Calculated properties

compound & theory & result \\
\hline
F-43m CdTe(110) on P-3m1 ZrSe2(0001) & r²SCAN+rVV10 & interfacial work of separation 0.196 J m-2; shortest film–substrate distance 3.56 Å; interface dipole potential step ΔV -0.101 eV \\
Hf (0001) (P6$_3$/mmc) with an YB$_6$ (111) (Pm$\bar{3}$m) overlayer, lattice match 2 & r²SCAN+rVV10 & interfacial work of separation 3.73 J m-2; shortest film–substrate distance 2.37 Å; contact potential difference Φ(film) − Φ(substrate) -0.204 eV \\